Relaxed structures from a DFT study of these cases:
- an O vacancy with added NH near the interface of monoclinic HfO2(001) on amorphous SiO2
- an O vacancy near the interface of monoclinic HfO2(001) on amorphous SiO2

They can include metastable forms and reference structures, such as a clean host or a free molecule. Learned potentials proposed many of the starting structures, and made any amorphous part.

A periodic cell (HHf50NO177Si39, charge +2), relaxed in r2SCAN:
268
Lattice="11.4649 0 0 0.1224 11.5557 0 0 0 26.6217" pbc="T T T"
O 10.48 1.858 0.132
O 0.52 4.1 0.069
O 2.863 8.656 0.074
O 7.927 8.843 0.123
O 3.428 11.336 0.101
O 1.155 6.758 0.201
O 6.144 4.175 0.32
O 2.772 2.311 0.521
O 9.632 5.33 0.54
O 0.578 9.333 0.489
O 7.443 0.269 0.65
Hf 5.673 11.414 0.669
O 5.449 7.032 0.771
Hf 3.535 6.802 0.94
Hf 9.99 9.036 0.975
Hf 0.774 2.257 1.231
Hf 7.753 4.513 1.252
Hf 9.117 0.805 1.417
Hf 4.71 3.207 1.381
Hf 2.388 10.11 1.54
Hf 0.124 5.611 1.581
Hf 6.814 8.013 1.686
O 1.181 0.333 1.801
O 8.297 2.708 1.836
O 3.6 4.921 1.77
O 5.839 9.75 1.907
O 10.633 7.386 2.03
O 5.463 1.476 2.387
O 10.125 10.712 2.434
O 7.742 6.189 2.484
O 0.901 3.801 2.558
O 3.276 8.381 2.575
O 8.605 8.694 2.748
O 10.812 1.771 2.767
O 6.286 4.05 2.842
O 1.662 6.3 2.841
O 3.832 10.986 2.801
O 3.515 2.865 3.239
O 10.315 5.139 3.247
O 8.136 0.579 3.316
O 1.221 9.745 3.277
O 5.875 7.602 3.515
Hf 0.205 0.017 3.663
Hf 7.132 2.315 3.688
Hf 2.615 4.639 3.694
Hf 9.491 6.992 3.717
Hf 4.824 9.372 3.749
Hf 3.966 1.073 4.03
Hf 1.762 7.958 4.131
Hf 8.666 10.324 4.113
Hf 10.852 3.378 4.158
Hf 6.31 5.713 4.174
O 1.93 0.784 4.454
O 8.846 3.066 4.531
O 4.312 5.413 4.503
O 6.65 10.053 4.479
O 11.222 7.567 4.613
O 5.855 1.329 5.061
O 1.299 3.654 5.12
O 8.21 5.948 5.141
O 10.549 10.562 5.105
O 3.634 8.264 5.182
O 11.137 1.487 5.364
O 6.586 3.798 5.407
O 2.053 6.103 5.444
O 8.946 8.406 5.409
O 4.362 10.735 5.378
O 3.586 2.077 5.92
O 1.359 9.024 5.943
O 10.492 4.422 5.987
O 8.28 11.321 5.966
O 5.953 6.618 6.079
Hf 1.585 1.761 6.287
Hf 8.473 4.081 6.346
Hf 6.279 10.983 6.297
Hf 3.927 6.388 6.378
Hf 10.852 8.651 6.357
Hf 9.906 0.436 6.735
Hf 5.312 2.762 6.716
Hf 0.764 5.103 6.784
Hf 7.699 7.367 6.794
Hf 3.105 9.674 6.759
O 6.714 9.146 7.132
O 2.161 11.48 7.131
O 8.979 2.258 7.159
O 4.356 4.551 7.162
O 11.339 6.909 7.3
O 6.216 1.074 7.687
O 1.638 3.401 7.733
O 8.583 5.688 7.801
O 4.004 7.991 7.803
O 10.9 10.289 7.753
O 0.106 1.315 7.959
O 7.017 3.654 8.007
O 4.786 10.544 7.967
O 2.447 5.968 8.076
O 9.346 8.229 8.079
O 8.847 0.102 8.574
O 4.25 2.423 8.565
O 1.982 9.299 8.554
O 11.151 4.764 8.66
O 6.653 7.056 8.713
Hf 7.911 1.894 8.906
Hf 5.683 8.832 8.948
Hf 1.078 11.116 8.899
Hf 3.326 4.232 8.956
Hf 10.232 6.561 9.089
Hf 4.736 0.604 9.293
Hf 0.133 2.933 9.346
Hf 7.106 5.228 9.427
Hf 9.403 9.846 9.415
Hf 2.507 7.572 9.47
O 2.726 0.166 9.781
O 7.418 9.556 9.764
O 9.635 2.465 9.901
O 5.095 4.902 9.868
O 0.535 7.168 10.044
O 6.597 0.846 10.276
O 2.033 3.135 10.312
O 8.958 5.438 10.43
O 4.402 7.773 10.444
O 11.286 10.131 10.441
O 0.415 1.038 10.496
O 7.334 3.316 10.545
O 2.819 5.591 10.642
O 5.151 10.233 10.555
O 9.716 7.975 10.783
O 4.328 1.602 11.105
O 2.132 8.977 11.194
O 8.985 11.01 11.176
O 11.276 3.883 11.271
Hf 2.314 1.332 11.399
O 6.707 6.133 11.538
Hf 9.222 3.696 11.592
Hf 4.72 5.886 11.64
Hf 7.088 10.475 11.631
Hf 0.123 8.294 11.746
Hf 6.162 2.214 11.811
Hf 10.574 0.161 11.853
Hf 3.908 9.422 11.929
Hf 1.567 4.603 12.051
Hf 8.388 7.021 12.416
O 7.58 8.787 12.424
O 5.007 3.829 12.505
O 1.495 6.943 12.57
O 3.116 11.264 12.661
O 9.686 1.785 12.832
O 7.263 0.723 12.9
O 2.549 2.882 12.861
O 0.815 0.615 12.957
O 4.059 7.709 13.019
O 7.621 3.134 13.057
O 9.417 4.99 13.092
O 10.827 10.03 13.06
O 5.522 10.515 13.086
O 10.492 7.156 13.221
O 3.297 5.397 13.253
Si 4.01 3.064 13.572
Si 2.749 6.883 13.595
O 4.783 1.562 13.672
Si 8.276 1.783 13.679
O 0.522 4.861 13.672
Si 1.937 11.226 13.8
Si 10.626 5.648 13.969
O 1.786 9.604 14.013
Si 5.138 0.019 14.283
N 10.382 10.675 14.318
O 7.951 6.787 14.354
H 11.058 11.414 14.52
O 3.891 3.545 15.059
O 2.35 7.339 15.096
O 4.143 10.796 15.165
O 1.826 0.329 15.286
O 8.27 1.76 15.298
O 6.242 0.296 15.398
Si 1.612 8.741 15.431
O 10.449 5.444 15.555
O 8.859 8.867 15.61
O 11.505 8.565 15.667
Si 10.252 9.603 15.745
Si 8.066 7.455 15.806
Si 6.942 1.469 16.253
Si 2.991 11.06 16.268
O 6.045 2.821 16.389
O 6.617 7.762 16.41
Si 4.636 3.646 16.483
O 2.306 9.623 16.599
O 4.758 5.226 16.759
O 8.825 6.655 17.014
Si 10.187 5.792 17.117
O 10.359 10.459 17.107
O 3.361 0.331 17.52
O 3.601 2.984 17.513
O 7.201 0.842 17.71
O 11.458 6.644 17.668
O 4.449 7.775 17.666
Si 5.984 8.335 17.773
O 6.287 9.921 17.777
Si 4.113 6.192 17.907
O 2.526 5.981 18.005
O 10.03 4.556 18.182
Si 3.121 1.716 18.363
Si 7.079 11.059 18.633
O 1.551 1.802 18.674
Si 10.18 10.578 18.744
Si 1.148 6.336 18.769
O 8.582 10.6 19.067
O 10.837 0.355 19.193
O 6.561 7.736 19.176
O 4.875 5.713 19.25
O 10.882 9.354 19.548
O 4.073 1.656 19.636
Si 10.696 4.306 19.677
O 0.647 5.097 19.676
O 1.387 7.627 19.687
Si 0.412 1.445 19.779
O 6.081 11.334 19.876
O 10.988 2.761 20.013
Si 6.075 6.453 20.043
O 7.33 5.477 20.283
Si 0.743 8.912 20.395
O 1.878 10.079 20.383
Si 4.899 0.725 20.662
O 9.756 4.853 20.874
O 1.197 0.931 21.118
O 5.862 1.687 21.51
Si 8.291 5.025 21.51
O 5.432 6.823 21.49
Si 2.239 11.189 21.524
O 3.846 11.496 21.497
O 5.194 4.178 21.97
O 0.406 8.586 21.957
O 7.726 3.606 22.114
Si 6.236 2.994 22.359
Si 5.016 5.683 22.562
O 8.275 6.197 22.659
O 1.744 10.579 22.965
O 3.528 5.814 23.115
Si 0.717 9.349 23.359
O 5.996 5.806 23.846
O 6.05 2.478 23.895
Si 7.383 6.594 23.973
O 10.786 9.859 23.972
O 7.096 8.156 24.259
O 10.085 0.73 24.358
O 11.201 3.006 24.435
O 1.707 4.656 24.379
O 1.306 8.399 24.546
O 8.271 10.403 24.511
O 3.521 1.435 24.595
Si 3.213 5.165 24.571
O 10.721 5.533 24.769
Si 9.791 10.785 24.819
Si 4.806 2.43 24.902
O 4.142 3.891 24.97
Si 0.322 4.371 25.076
Si 11.064 1.633 25.223
O 8.144 6.022 25.294
Si 7.262 9.401 25.296
O 1.105 1.09 25.684
O 3.438 6.224 25.715
O 5.934 10.195 25.728
Si 9.676 6.232 25.776
Si 2.742 1.106 25.979
O 10.125 7.745 26.016
Si 1.363 8.233 26.155
O 5.216 1.832 26.378
O 9.952 10.789 26.445

A periodic cell (HHf50NO177Si39, charge +2), relaxed in r2SCAN:
268
Lattice="11.4649 0 0 0.1224 11.5557 0 0 0 26.6217" pbc="T T T"
O 10.486 1.848 0.126
O 0.517 4.09 0.064
O 2.862 8.648 0.07
O 7.932 8.843 0.12
O 3.434 11.328 0.092
O 1.153 6.741 0.199
O 6.152 4.172 0.309
O 2.771 2.304 0.514
O 9.637 5.326 0.533
O 0.58 9.323 0.492
O 7.449 0.265 0.64
Hf 5.676 11.415 0.685
O 5.454 7.03 0.762
Hf 3.543 6.798 0.948
Hf 9.992 9.03 0.982
Hf 0.778 2.248 1.231
Hf 7.759 4.507 1.247
Hf 9.12 0.798 1.417
Hf 4.722 3.208 1.385
Hf 2.395 10.106 1.538
Hf 0.127 5.599 1.583
Hf 6.821 8.004 1.685
O 1.183 0.323 1.788
O 8.307 2.702 1.828
O 3.606 4.915 1.759
O 5.854 9.746 1.904
O 10.636 7.376 2.021
O 5.471 1.467 2.377
O 10.131 10.703 2.428
O 7.745 6.182 2.474
O 0.91 3.792 2.552
O 3.285 8.376 2.565
O 8.611 8.686 2.747
O 10.817 1.761 2.762
O 6.292 4.042 2.83
O 1.67 6.294 2.83
O 3.846 10.982 2.785
O 3.535 2.867 3.238
O 10.319 5.13 3.239
O 8.14 0.571 3.306
O 1.235 9.744 3.277
O 5.883 7.6 3.508
Hf 0.213 0.012 3.664
Hf 7.141 2.311 3.685
Hf 2.622 4.637 3.693
Hf 9.499 6.986 3.719
Hf 4.833 9.37 3.746
Hf 3.972 1.069 4.025
Hf 1.767 7.951 4.129
Hf 8.674 10.32 4.115
Hf 10.863 3.37 4.155
Hf 6.32 5.709 4.169
O 1.935 0.796 4.428
O 8.857 3.047 4.528
O 4.321 5.418 4.483
O 6.659 10.048 4.478
O 11.226 7.565 4.604
O 5.864 1.331 5.048
O 1.308 3.651 5.108
O 8.22 5.948 5.128
O 10.56 10.559 5.1
O 3.64 8.267 5.167
O 11.147 1.483 5.367
O 6.601 3.802 5.39
O 2.061 6.097 5.428
O 8.957 8.409 5.41
O 4.37 10.738 5.366
O 3.594 2.056 5.917
O 1.365 8.995 5.944
O 10.5 4.421 5.966
O 8.289 11.331 5.955
O 5.961 6.624 6.066
Hf 1.594 1.75 6.287
Hf 8.486 4.074 6.337
Hf 6.286 10.989 6.295
Hf 3.933 6.387 6.368
Hf 10.861 8.646 6.366
Hf 9.917 0.428 6.741
Hf 5.319 2.771 6.702
Hf 3.11 9.673 6.749
Hf 0.777 5.086 6.774
Hf 7.702 7.375 6.789
O 4.354 4.553 7.129
O 6.737 9.164 7.135
O 2.121 11.452 7.077
O 9.006 2.261 7.174
O 11.341 6.893 7.289
O 6.226 1.077 7.674
O 1.645 3.384 7.711
O 10.898 10.284 7.748
O 8.587 5.688 7.774
O 4.009 7.986 7.784
O 0.107 1.301 7.982
O 7.031 3.652 7.987
O 4.788 10.547 7.954
O 2.443 5.952 8.059
O 9.359 8.222 8.098
O 4.289 2.46 8.538
O 8.837 0.089 8.571
O 11.139 4.731 8.63
O 2 9.309 8.553
O 6.674 7.073 8.694
Hf 7.92 1.894 8.909
Hf 5.692 8.847 8.949
Hf 1.097 11.119 8.906
Hf 3.328 4.232 8.955
Hf 10.237 6.534 9.072
Hf 4.729 0.631 9.271
Hf 0.151 2.919 9.354
Hf 7.118 5.233 9.389
Hf 9.398 9.851 9.427
Hf 2.524 7.563 9.452
O 2.714 0.303 9.648
O 5.112 4.948 9.822
O 7.423 9.546 9.803
O 9.638 2.407 9.953
O 0.527 7.107 10.036
O 6.605 0.863 10.274
O 2.007 3.2 10.284
O 8.969 5.412 10.386
O 4.427 7.782 10.39
O 11.282 10.123 10.438
O 7.335 3.344 10.526
O 0.449 1.031 10.56
O 2.845 5.622 10.64
O 5.162 10.257 10.551
O 9.715 7.948 10.83
O 4.332 1.676 11.044
O 2.115 8.847 11.158
O 8.979 11.018 11.197
O 11.241 3.9 11.252
Hf 2.359 1.25 11.487
O 6.747 6.195 11.524
Hf 9.201 3.712 11.578
Hf 4.755 5.94 11.592
Hf 0.162 8.245 11.723
Hf 7.053 10.504 11.654
Hf 10.581 0.183 11.844
Hf 6.133 2.243 11.784
Hf 3.877 9.462 11.913
Hf 1.537 4.606 11.989
O 3.053 11.163 12.287
O 5.051 3.937 12.435
Hf 8.407 7.08 12.419
O 7.56 8.838 12.488
O 1.503 6.87 12.599
O 2.541 2.932 12.809
O 7.212 0.721 12.898
O 9.665 1.736 12.88
O 7.625 3.139 13.049
O 4.057 7.657 12.985
O 10.77 9.975 13.013
O 0.793 0.619 13.108
O 9.393 5.049 13.068
O 5.398 10.57 13.16
O 3.318 5.312 13.268
O 10.539 7.184 13.299
O 4.807 1.741 13.545
Si 3.979 3.28 13.505
Si 2.785 6.813 13.58
Si 8.232 1.769 13.664
O 0.493 4.804 13.651
Si 10.631 5.635 13.964
O 1.746 9.658 14.125
Si 4.929 0.206 14.205
Si 0.932 11.112 14.296
O 8.027 6.88 14.396
N 10.739 10.562 14.395
O 3.656 11.471 14.968
O 3.87 3.536 15.059
O 2.442 7.285 15.093
O 8.161 1.676 15.281
O 5.981 0.325 15.42
Si 1.797 8.702 15.48
O 10.452 5.408 15.562
Si 10.43 9.492 15.732
O 1.17 0.088 15.818
Si 8.118 7.437 15.879
O 9.014 8.841 15.858
O 0.25 8.545 15.953
Si 6.824 1.438 16.222
Si 2.819 11.159 16.295
O 6.014 2.833 16.425
O 6.67 7.795 16.446
Si 4.603 3.645 16.477
O 2.652 9.56 16.558
O 4.745 5.222 16.759
H 11.262 11.235 16.935
Si 10.181 5.702 17.131
O 8.803 6.546 17.063
O 10.534 10.589 17.115
O 3.563 3.003 17.523
O 3.258 0.351 17.573
O 7.157 0.806 17.669
O 11.425 6.571 17.712
O 4.459 7.739 17.675
Si 5.978 8.316 17.798
O 6.238 9.91 17.806
Si 4.11 6.166 17.922
O 2.518 5.965 18.025
O 10.05 4.463 18.203
Si 3.104 1.749 18.399
Si 7.038 11.057 18.614
O 1.54 1.868 18.761
Si 1.138 6.293 18.789
Si 10.176 10.602 18.882
O 8.582 10.588 18.994
O 10.858 0.375 19.234
O 6.556 7.726 19.201
O 4.872 5.689 19.263
O 4.091 1.666 19.644
O 10.876 9.346 19.581
Si 10.691 4.288 19.719
O 0.657 5.058 19.713
O 1.366 7.609 19.682
Si 0.43 1.477 19.872
O 6.109 11.347 19.897
O 10.962 2.75 20.125
Si 6.066 6.437 20.061
O 7.324 5.465 20.294
Si 0.76 8.883 20.427
O 1.868 10.07 20.391
Si 4.911 0.734 20.676
O 9.75 4.881 20.886
O 1.203 0.907 21.179
O 5.87 1.689 21.528
Si 8.284 5.033 21.529
O 5.42 6.818 21.499
O 3.859 11.481 21.489
Si 2.259 11.16 21.552
O 5.2 4.177 21.98
O 0.411 8.56 21.974
O 7.734 3.606 22.127
Si 6.243 2.999 22.381
Si 5.01 5.679 22.579
O 8.262 6.211 22.664
O 1.774 10.533 22.979
O 3.519 5.81 23.117
Si 0.723 9.325 23.383
O 6.059 2.479 23.91
O 5.993 5.806 23.857
Si 7.375 6.603 23.988
O 10.791 9.858 23.96
O 10.091 0.721 24.349
O 7.084 8.163 24.262
O 11.2 2.998 24.427
O 1.701 4.649 24.374
O 8.277 10.395 24.502
O 3.529 1.43 24.59
Si 3.204 5.162 24.578
O 1.302 8.37 24.555
O 10.715 5.525 24.761
Si 9.794 10.779 24.82
Si 4.807 2.429 24.911
O 4.141 3.889 24.959
Si 0.316 4.364 25.075
Si 11.069 1.625 25.22
O 8.145 6.027 25.296
Si 7.261 9.407 25.302
O 1.111 1.077 25.665
O 3.435 6.223 25.715
O 5.936 10.204 25.727
Si 9.681 6.232 25.776
Si 2.745 1.099 25.976
O 10.131 7.745 26.006
Si 1.362 8.217 26.168
O 5.216 1.832 26.382
O 9.961 10.78 26.44

A periodic cell (HHf50NO177Si39, charge +2), relaxed in r2SCAN:
268
Lattice="11.4649 0 0 0.1224 11.5557 0 0 0 26.6217" pbc="T T T"
O 0.537 4.09 0.047
O 10.502 1.836 0.097
O 2.882 8.651 0.1
O 7.941 8.833 0.108
O 3.463 11.329 0.084
O 1.172 6.748 0.19
O 6.154 4.155 0.28
O 2.788 2.296 0.513
O 9.651 5.298 0.53
O 0.583 9.323 0.494
O 7.451 0.266 0.621
Hf 5.662 11.402 0.694
O 5.428 6.988 0.783
Hf 3.508 6.786 1.006
Hf 9.994 9.013 0.977
Hf 0.787 2.239 1.213
Hf 7.766 4.495 1.227
Hf 9.145 0.787 1.397
Hf 4.72 3.19 1.387
Hf 2.409 10.11 1.549
Hf 0.13 5.581 1.579
Hf 6.822 7.979 1.667
O 1.194 0.318 1.772
O 8.303 2.683 1.784
O 3.609 4.888 1.75
O 5.86 9.721 1.881
O 10.646 7.361 2.004
O 5.479 1.444 2.359
O 10.138 10.688 2.401
O 0.917 3.778 2.54
O 7.754 6.163 2.453
O 3.296 8.363 2.572
O 10.813 1.751 2.731
O 8.612 8.668 2.717
O 6.3 4.023 2.807
O 1.707 6.285 2.793
O 3.873 10.972 2.763
O 3.554 2.854 3.234
O 10.336 5.121 3.227
O 8.151 0.563 3.279
O 1.252 9.74 3.271
O 5.901 7.585 3.495
Hf 0.217 0.007 3.653
Hf 7.146 2.294 3.679
Hf 2.625 4.618 3.695
Hf 9.5 6.975 3.708
Hf 4.847 9.353 3.744
Hf 3.979 1.052 4.028
Hf 10.865 3.355 4.149
Hf 1.777 7.937 4.131
Hf 8.675 10.305 4.094
Hf 6.325 5.687 4.164
O 1.943 0.787 4.406
O 8.858 3.046 4.493
O 4.326 5.401 4.465
O 6.662 10.039 4.451
O 11.235 7.557 4.568
O 5.872 1.319 5.031
O 1.315 3.636 5.097
O 8.227 5.933 5.11
O 10.558 10.552 5.054
O 3.655 8.252 5.158
O 11.153 1.473 5.331
O 4.377 10.727 5.344
O 6.604 3.786 5.376
O 2.065 6.081 5.406
O 8.956 8.392 5.37
O 3.601 2.044 5.906
O 1.371 8.975 5.929
O 8.289 11.306 5.926
O 10.503 4.39 5.956
O 5.963 6.593 6.05
Hf 1.597 1.744 6.278
Hf 8.485 4.064 6.337
Hf 10.856 8.628 6.341
Hf 6.289 10.968 6.29
Hf 3.935 6.364 6.366
Hf 9.912 0.423 6.707
Hf 5.326 2.754 6.706
Hf 3.119 9.659 6.74
Hf 0.777 5.07 6.777
Hf 7.706 7.352 6.779
O 2.139 11.446 7.042
O 8.983 2.246 7.131
O 4.366 4.537 7.129
O 6.72 9.129 7.097
O 11.328 6.867 7.243
O 6.221 1.055 7.654
O 1.655 3.363 7.707
O 10.893 10.281 7.664
O 8.581 5.661 7.766
O 4.008 7.961 7.767
O 0.107 1.3 7.943
O 4.788 10.526 7.928
O 7.022 3.634 7.986
O 2.448 5.928 8.04
O 9.356 8.204 8.033
O 8.835 0.088 8.522
O 4.287 2.438 8.537
O 2.015 9.304 8.528
O 11.155 4.718 8.626
O 6.67 7.043 8.682
Hf 7.919 1.881 8.897
Hf 5.674 8.813 8.934
Hf 1.095 11.121 8.869
Hf 3.33 4.212 8.959
Hf 10.236 6.526 9.062
Hf 4.718 0.603 9.271
Hf 0.164 2.903 9.358
Hf 7.103 5.213 9.419
Hf 2.5 7.547 9.443
Hf 9.386 9.838 9.357
O 2.717 0.259 9.658
O 7.403 9.544 9.726
O 9.645 2.431 9.89
O 5.096 4.902 9.855
O 0.525 7.117 9.948
O 6.598 0.848 10.248
O 11.275 10.121 10.244
O 2.031 3.174 10.294
O 8.967 5.398 10.4
O 4.42 7.745 10.394
O 0.466 1.002 10.523
O 7.339 3.307 10.527
O 5.147 10.236 10.509
O 2.826 5.608 10.633
O 9.687 7.942 10.735
O 4.327 1.624 11.065
O 2.107 8.844 11.13
O 8.976 10.986 11.13
O 11.266 3.865 11.268
Hf 2.333 1.222 11.502
O 6.718 6.129 11.517
Hf 9.221 3.663 11.579
Hf 4.718 5.921 11.629
Hf 7.065 10.485 11.591
Hf 0.1 8.287 11.704
Hf 10.614 0.066 11.811
Hf 6.135 2.217 11.782
Hf 3.883 9.462 11.9
Hf 1.579 4.584 12.006
O 3.045 11.144 12.343
Hf 8.403 7.041 12.369
O 7.537 8.783 12.374
O 5.006 3.858 12.49
O 1.477 6.952 12.578
O 10.981 9.914 12.735
O 9.654 1.675 12.837
O 2.542 2.896 12.838
O 7.212 0.7 12.868
O 7.617 3.109 13.045
O 4.035 7.719 13.013
O 0.749 0.69 13.092
O 9.391 4.972 13.08
O 5.468 10.515 13.076
O 10.488 7.131 13.186
O 3.281 5.406 13.255
Si 3.998 3.098 13.549
O 4.763 1.588 13.61
Si 8.238 1.739 13.644
O 0.523 4.881 13.64
Si 2.739 6.899 13.601
Si 10.607 5.636 13.943
Si 5.038 0.045 14.244
O 1.608 9.804 14.231
O 8.042 6.903 14.342
Si 0.922 11.299 14.389
O 3.884 3.534 15.053
O 2.321 7.406 15.082
O 3.954 10.98 15.091
N 10.78 11.079 15.05
H 10.162 0.381 15.293
O 8.227 1.667 15.271
O 6.154 0.257 15.377
O 10.427 5.404 15.533
Si 1.607 8.792 15.524
O 8.914 9.074 15.548
O 1.584 0.437 15.647
Si 8.172 7.621 15.766
O 11.507 8.613 15.873
Si 10.31 9.696 16.011
Si 6.891 1.397 16.238
Si 2.926 11.121 16.315
O 6.009 2.757 16.405
O 6.718 7.835 16.401
Si 4.611 3.605 16.485
O 2.387 9.622 16.685
O 4.782 5.18 16.773
O 8.991 6.866 16.969
Si 10.245 5.852 17.081
O 3.546 2.978 17.512
O 10.223 10.279 17.494
O 3.431 0.331 17.568
O 0.118 6.608 17.587
O 7.215 0.788 17.694
O 4.536 7.736 17.654
Si 6.053 8.328 17.778
O 6.32 9.914 17.837
Si 4.182 6.167 17.922
O 2.599 5.991 18.077
O 10.017 4.67 18.203
Si 3.087 1.707 18.378
O 1.505 1.711 18.675
Si 7.027 11.084 18.707
Si 1.197 6.372 18.766
Si 10.063 10.572 19.077
O 6.633 7.715 19.176
O 4.947 5.689 19.263
O 10.754 0.366 19.398
O 8.466 10.683 19.359
O 1.357 7.717 19.629
O 3.978 1.745 19.703
Si 10.71 4.377 19.678
O 0.657 5.173 19.703
Si 0.387 1.469 19.831
O 10.756 9.372 19.912
O 5.942 11.391 19.858
O 11.007 2.826 19.974
Si 6.128 6.452 20.054
O 7.376 5.476 20.314
O 1.823 10.134 20.446
Si 0.743 8.916 20.491
Si 4.822 0.792 20.692
O 9.794 4.875 20.917
O 1.179 1.008 21.187
O 5.841 1.714 21.525
Si 8.326 5.026 21.542
O 5.469 6.839 21.495
Si 2.197 11.248 21.579
O 3.802 11.554 21.559
O 5.211 4.203 21.983
O 0.556 8.481 22.045
O 7.747 3.606 22.131
Si 6.249 3.015 22.365
Si 5.033 5.708 22.567
O 8.297 6.19 22.699
O 1.707 10.625 23.019
O 3.546 5.851 23.126
Si 0.755 9.336 23.4
O 6.073 2.51 23.908
O 5.997 5.819 23.866
Si 7.389 6.594 23.994
O 10.784 9.793 23.972
O 10.135 0.691 24.324
O 7.103 8.159 24.261
O 11.24 2.982 24.407
O 1.704 4.688 24.357
O 8.28 10.404 24.493
O 3.552 1.445 24.59
Si 3.211 5.181 24.565
O 1.361 8.408 24.58
O 10.702 5.499 24.751
Si 9.808 10.759 24.794
Si 4.824 2.451 24.902
O 4.134 3.905 24.964
Si 0.326 4.357 25.055
Si 11.098 1.607 25.194
O 8.133 6.022 25.328
Si 7.276 9.406 25.289
O 1.136 1.069 25.663
O 3.409 6.223 25.742
O 5.954 10.207 25.727
Si 9.681 6.209 25.774
Si 2.767 1.098 25.968
O 10.139 7.72 26.006
Si 1.39 8.234 26.175
O 5.235 1.842 26.375
O 9.953 10.77 26.425
